First-principles data

crystal, measured, theory, longitudinal velocity of sound [km s⁻¹], transverse sound velocity [km s⁻¹], Debye temperature T_D [K]
Magnéli phase tetravanadium heptoxide, Debye temperature = 729 K, r2SCAN+rVV10, 8.39, 4.29, 662
rock-salt quicklime, "longitudinal speed of sound = 8.15 km/s (rock salt, polycrystal), transverse speed of sound = 4.932 km/s (rock salt, 298 K, Hill average of single-crystal constants, ultrasonic pulse), Debye temperature = 674.4 K (rock salt, 298 K, from elastic constants, Hill average, pulse ultrasonics)", BLYP, 7.83, 4.72, 638